Simulation summary

Calculations on K4WO5 (No. 79) with hybrid DFT (HSE06) yield a computed smallest direct gap of 4.97 eV.